First-principles data

Crystal  Symmetry  Case  experiment  Theory  Remark  Result
Zr₂PdNi₃Al₂  P3m1, no. 156  -  -  HISS  -  calculated energy gap 0.0 eV
BaGa₃In  I4mm, no. 107  -  -  DFT (PBEsol)  -  formation enthalpy -0.4 eV atom⁻¹
Ga₄NAs₂Sb  I4̄2m, no. 121  pressure: 1.5 GPa  -  TASK  -  calculated energy gap 1.1 eV
Ir₅Pt₃  P4/mmm, no. 123  -  -  MACE-MPA-0 (machine-learned potential)  without LO-TO splitting  highest Γ-point phonon frequency 181 1/cm
YScN₂  Pmmn, no. 59  -  -  DFT (r2SCAN)  without LO-TO splitting  highest Γ-point phonon frequency 590 1/cm
Cd₂HgSTe₂  Imm2, no. 44  -  -  PET-MAD-S 1.6 (machine-learned potential)  -  formation enthalpy -0.5 eV atom⁻¹
Hf₃RuN₄  Cmmm, no. 65  -  -  hybrid DFT (HSE06)  doubtful: the cell's symmetry or starting geometry may have kept it from a lower structure  density of states N(E) averaged over approximately EF ± 0.2 eV 0.316 states/eV per atom
Ta2BeCo3  R-3m  on the lattice of Ta2BeNb3  -  MACE-MPA-0 (machine-learned potential)  without LO-TO splitting  highest Γ-point phonon frequency 423 1/cm
Sc₂HfN  Immm, no. 71  -  -  PET-OMAD-S (machine-learned potential)  -  formation enthalpy -1.0 eV atom⁻¹
SnSeS4  P2/m  -  -  PBE0  -  calculated Eg (direct) 2.718 eV
ordered Ge₀.₂₅Si₀.₇₅  R3m, no. 160  -  -  vdW-DF3-opt1  -  volume per atom 21 A^3/atom
Nb₂CuCS₂  P3m1, no. 156  -1.5% (112̄0) biaxial strain  -  hybrid DFT (HSE06)  without LO-TO splitting  highest Γ-point phonon frequency 668 1/cm
Zr₅CN₄  P6̄m2, no. 187  lattice fixed to that of Nb₅CN₄  -  DFT (PBEsol)  -  electron-phonon resistivity at 300 K 34 μΩ-cm
ordered Au₂AgZn₀.₅Cd₀.₅  I4/mmm, no. 139  +1% strain applied along the [110] axis  -  BLYP  -  calculated energy gap 0.0 eV
Pd₄Ge  Cmmm, no. 65  -  -  hybrid DFT (HSE06)  -  Debye temperature derived from elastic moduli 296.9 K
ordered In₀.₂₅Ga₀.₂₅Al₀.₅P  P3m1, no. 156  -  -  hybrid DFT (HSE06)  -  calculated energy gap 2.0 eV
ordered Ta₀.₅Nb₀.₅Rh₂Al₃  I4/mmm, no. 139  -  -  rev-vdW-DF2  -  density of states N(E) averaged over approximately EF ± 0.4 eV 0.377 states/eV per atom
ordered Na₁.₅Li₀.₅Te  P4̄m2, no. 115  -  -  DD-PBE0  -  calculated energy gap 3.5 eV
BaCaBeSb₂  Cmc2₁, no. 36  pressure: 1.5 GPa  -  r2SCAN+SOC  -  volume per atom 29 A^3/atom
LiAgAl₂Se₄  I4̄, no. 82  -  -  DFT (r2SCAN)  -  lowest Γ-point phonon frequency excluding acoustic modes (imaginary reported as negative) 49.06 1/cm
MgCdZn4Se6  Pmm2  -  -  DFT (PBEsol)  -  volume per atom 24 A^3/atom
α-B  -  pressure: 7.5 GPa  B (phase not stated) at ambient pressure: band gap 1.55 eV (298 K)  hybrid DFT (HSE06)  -  calculated energy gap 2.0 eV
MoFe4  I4/m  -  -  DFT (PBEsol)  -  lowest Γ-point phonon frequency excluding acoustic modes (imaginary reported as negative) 189.0 1/cm
RhCu₇  P4/mmm, no. 123  -  -  PET-OMAD-S (machine-learned potential)  -  C44 90.29 GPa; Poisson's ratio νH in the Hill approximation 0.353; longitudinal wave velocity of the polycrystalline aggregate 4.903 km/s; vt (polycrystal) 2.337 km/s; Debye temperature derived from elastic moduli 345.3 K
La₃GaO  P4/mmm, no. 123  -  -  DFT (r2SCAN)  -  lattice parameter a 3.803 Å; lattice parameter c 8.455 Å; mass per unit volume 6.822 g cm⁻³; average distance from each atom to its closest neighbor 2.642 Å
CuF₃  C2/m, no. 12  -  -  HSE06+D3(BJ)  -  volume per atom 12 A^3/atom
NaLi₂WO₃F₃  R3, no. 146  -  -  DFT (r2SCAN)  -  formation enthalpy -2.8 eV atom⁻¹
SrNiAuZn  R3m, no. 160  -  -  hybrid DFT (HSE06)  without LO-TO splitting  highest Γ-point phonon frequency 201 1/cm
Al₂Ge  P3̄m1, no. 164  -  -  HSE06+D3(BJ)  -  density of states N(E) averaged over approximately EF ± 0.2 eV 0.274 states/eV per atom; average vF 12.24 10⁵ m/s
ordered Mg₀.₄Zn₀.₆S₀.₄Te₀.₆  R3m, no. 160  -  -  r2SCAN+rVV10  -  conduction-band effective mass 0.23 m0
RbScO₂  P6₃/mmc, no. 194  pressure: 3 GPa  -  r2SCAN+D3(BJ)  -  lowest Γ-point phonon frequency excluding acoustic modes (imaginary reported as negative) 76.21 1/cm; relative permittivity εr (electronic contribution, averaged over directions) 3.796; n∞ (orientational average) 1.948; linear birefringence (e-ray index minus o-ray index) -0.116
Hf₃B₄  Immm, no. 71  -  -  DFT (PBEsol)  -  volume per atom 11 A^3/atom